Simulation summary

Q: What does DFT-r2SCAN give for the (1 1 2) surface of CuHfSiAs [P4/nmm]?
A: The r2SCAN molecular adsorption energy of H2O is -1.05 eV.

Q: What does DFT (LDA) give for the (1 0 0) surface of Bi3TeS6 [P2_1/m]?
A: The surface formation energy is 0.42 J/m^2.